First-principles data

| crystal | space group | system | theory | remark | result |
|---|---|---|---|---|---|
| Al1 Cd1 Ir1 Ti1 | #216 | - | rVV10 | - | wavenumber of the lowest-lying optical phonon at the Brillouin zone centre (negative if imaginary) 102.3 cm-1 |
| L12 TaRh3 | - | under uniaxial strain of +2.4% in the [001] direction, other dimensions fixed | PET-OMAD-S (machine-learned potential) | - | wavenumber of the lowest-lying optical phonon at the Brillouin zone centre (negative if imaginary) 116.7 cm-1 |
| ordered BaZn0.5Cd1.5Ge2 | #21 | - | PET-MAD-S 1.6 (machine-learned potential) | - | wavenumber of the lowest-lying optical phonon at the Brillouin zone centre (negative if imaginary) 26.33 cm-1 |
| Br2 Mg2 Se1 | #164 | - | PET-OMAD-S+D3(BJ) (machine-learned potential) | - | wavenumber of the lowest-lying optical phonon at the Brillouin zone centre (negative if imaginary) 67.20 cm-1; average lattice thermal conductivity at 300 K 3.981 W m⁻¹ K⁻¹; lattice thermal conductivity perpendicular to the c axis at 300 K 5.379 W m⁻¹ K⁻¹; lattice contribution to the c-axis thermal conductivity at 300 K 1.183 W m⁻¹ K⁻¹; isotropic average of the lattice thermal conductivity tensor at 300 K in the absence of isotopic disorder 4.043 W m⁻¹ K⁻¹ |
| CuAu-type CuInS2 | - | ε_biax = +3% in the (110) plane | LDA | - | wavenumber of the lowest-lying optical phonon at the Brillouin zone centre (negative if imaginary) 68.02 cm-1 |
| C1 Mo1 N1 Nb1 | #160 | at 5 GPa | GGA-PBEsol | - | wavenumber of the lowest-lying optical phonon at the Brillouin zone centre (negative if imaginary) 166.0 cm-1 |
| SrCaAgP | F-43m | - | MACE-MPA-0 (machine-learned potential) | - | wavenumber of the lowest-lying optical phonon at the Brillouin zone centre (negative if imaginary) 89.31 cm-1 |
| Ba3Au2Cd2As4 | P-3m1 | - | HSE | - | wavenumber of the lowest-lying optical phonon at the Brillouin zone centre (negative if imaginary) 33.55 cm-1 |
| Ga1 Sc1 Zr1 | #107 | cell parameters taken from ScZrAl | GGA-PBEsol | - | wavenumber of the lowest-lying optical phonon at the Brillouin zone centre (negative if imaginary) 142.8 cm-1 |
| In1 Mg3 Rh3 | #166 | - | GGA-PBEsol | - | wavenumber of the lowest-lying optical phonon at the Brillouin zone centre (negative if imaginary) 75.66 cm-1; ab-plane electron-phonon resistivity at 300 K 9.326 μΩ-cm; phonon contribution to the c-axis resistivity at 300 K 10.91 μΩ-cm; EPC constant λ 0.150; mean free path of electrons at 300 K 19.75 nm |
| ordered Cd0.25Zn0.75Se | #115 | - | HSE | - | wavenumber of the lowest-lying optical phonon at the Brillouin zone centre (negative if imaginary) 47.39 cm-1 |
| Ge3 N8 Si2 Zr1 | #166 | - | r²SCAN | - | wavenumber of the lowest-lying optical phonon at the Brillouin zone centre (negative if imaginary) 84.90 cm-1; average lattice thermal conductivity at 300 K 8.676 W m⁻¹ K⁻¹; lattice thermal conductivity perpendicular to the c axis at 300 K 8.083 W m⁻¹ K⁻¹; lattice contribution to the c-axis thermal conductivity at 300 K 9.861 W m⁻¹ K⁻¹; isotropic average of the lattice thermal conductivity tensor at 300 K in the absence of isotopic disorder 8.874 W m⁻¹ K⁻¹ |
| Hf5GaN4 | I4/m | at 6 GPa | r²SCAN | - | wavenumber of the lowest-lying optical phonon at the Brillouin zone centre (negative if imaginary) 88.64 cm-1 |
| Ag1 Mg2 Sb1 | #225 | - | LDA | - | wavenumber of the lowest-lying optical phonon at the Brillouin zone centre (negative if imaginary) 74.23 cm-1 |
| Hf3 In1 Ti1 | #44 | uniaxially strained by +1% along [100] | r²SCAN | - | wavenumber of the lowest-lying optical phonon at the Brillouin zone centre (negative if imaginary) 53.54 cm-1 |
| Ca4Cu4SbAs3 | I4mm | at 10 GPa | r²SCAN | - | wavenumber of the lowest-lying optical phonon at the Brillouin zone centre (negative if imaginary) 75.31 cm-1 |
| Fe1 Ni2 Ru1 Y4 | #139 | ε_biax = -0.75% in the (110) plane | r²SCAN | - | wavenumber of the lowest-lying optical phonon at the Brillouin zone centre (negative if imaginary) 87.23 cm-1 |
| 211 MAX phase Hf2AlC | - | - | GGA-PBEsol | - | wavenumber of the lowest-lying optical phonon at the Brillouin zone centre (negative if imaginary) 53.02 cm-1 |
| Al3 Pd2 Y1 | #191 | +3% biaxial strain parallel to (10-10), zero out-of-plane strain | HISS | - | wavenumber of the lowest-lying optical phonon at the Brillouin zone centre (negative if imaginary) 114.4 cm-1 |
| ordered Na0.5Li0.5GaS2 | #82 | - | PET-OMAD-S (machine-learned potential) | - | wavenumber of the lowest-lying optical phonon at the Brillouin zone centre (negative if imaginary) 94.38 cm-1 |
| Au2 Si5 Sr2 Zn1 | #38 | uniaxially strained by -1% along [100] | r²SCAN | - | wavenumber of the lowest-lying optical phonon at the Brillouin zone centre (negative if imaginary) 68.95 cm-1 |
| Zr3CoAu5Al3 | Imm2 | - | EAM (force field) | doubtful: it relaxed to a cell whose proportions differ from the given one's by over 8% | wavenumber of the lowest-lying optical phonon at the Brillouin zone centre (negative if imaginary) 32.46 cm-1 |
| AlB2N3 | I-4m2 | at 6 GPa | GGA-PBEsol | - | wavenumber of the lowest-lying optical phonon at the Brillouin zone centre (negative if imaginary) 330.1 cm-1; average lattice thermal conductivity at 300 K 218.9 W m⁻¹ K⁻¹; lattice thermal conductivity perpendicular to the c axis at 300 K 253.0 W m⁻¹ K⁻¹; isotropic average of the lattice thermal conductivity tensor at 300 K in the absence of isotopic disorder 234.5 W m⁻¹ K⁻¹ |
| Ba2 Ir1 Ni1 O6 | #225 | ε_biax = +2% in the (001) plane | r²SCAN | - | wavenumber of the lowest-lying optical phonon at the Brillouin zone centre (negative if imaginary) 113.9 cm-1 |